Computed values

## InPtLa3 (C2/m)
r²SCAN results
electrons per atom (filled shells, La 5d): 2.1
band centre from the Fermi level (filled shells, La 5d): -1.80 eV
electrons per atom (filled shells, La 4f): 0.2
band centre from the Fermi level (filled shells, La 4f): -1.78 eV
electrons per atom (filled shells, Pt 5d): 8.8
band centre from the Fermi level (filled shells, Pt 5d): -3.85 eV

## Ga2NiV (P4/mmm)
r²SCAN results
formation energy: -0.33 eV/atom

## MnLi5O4 (P-1)
r2SCAN+U results
mean Bader basin volume (Li): 2.8 Å³
mean Bader basin volume (Mn): 8.8 Å³
mean Bader basin volume (O): 15.6 Å³

## RaBF4Cl (Pmn21)
r²SCAN results
electron density of states mass: 0.46 m_e
effective density of conduction states at 300 K: 7.9e+18 per cm³
distance to the next conduction band: 0.88 eV
hole mass: 2.4 m_e
hole density of states mass: 7.9 m_e
effective density of valence states at 300 K: 5.5e+20 per cm³

## Y4Sb2AsTe (P2/m)
r2SCAN+rVV10 results
colour CIELAB (L*): 66
colour CIELAB (a*): -1
colour CIELAB (b*): 0.00
colour CIELAB (C*): 1

## SrPd2Al (P63/mmc)
r²SCAN results
interband ε2 (3 eV): 6.7
interband ε2 (5 eV): 4.0

## GaInZn4O7 (P63/mmc)
r²SCAN results
distance to the next valence band: 0.00 eV

## Ra2SiSe2S2 (P21/m)
r2SCAN+rVV10 results
field gradient Vzz (Si): -1.20 ×10²¹ V/m²
field gradient's asymmetry (Si): 0.89
field gradient Vzz (S): 9.78 ×10²¹ V/m²
field gradient's asymmetry (S): 0.06
quadrupole coupling size (S): 16.4 MHz
highest NQR line (S): 8.21 MHz